Simulation summary

[hybrid DFT (HSE06)] orthorhombic AlBaH5 (space group Pna21, no. 33): calculated direct band gap = 3.80 eV, calculated band gap including spin-orbit coupling = 3.65 eV